Computed values

gaseous PH2 by PBE0-D3(BJ) -> d(P-H), centre to ligand 1.423 Å, IAO partial charge of the central P atom -0.02 e, q(P) of the central atom from Bader analysis 1.03 e
gaseous PH2(OtBu) by PBE0-D3(BJ) -> d(P-H), centre to ligand 1.430 Å, d(P-O), centre to ligand 1.629 Å, IAO partial charge of the central P atom 0.49 e, q(P) of the central atom from Bader analysis 1.83 e
gaseous PH2I⁻, doublet, anion of: iodophosphine by ωB97X-D3(BJ) -> distance from central P to ligand H 1.418 Å, P–I interatomic distance 3.149 Å, bond angle ∠(H–P–H) 93 deg, hydrogen–phosphorus–iodine angle 85 deg
gaseous PH2(NCO) by PBE0-D3(BJ) -> d(P-H), centre to ligand 1.421 Å, d(P-N), centre to ligand 1.703 Å, IAO partial charge of the central P atom 0.40 e, q(P) of the central atom from Bader analysis 1.79 e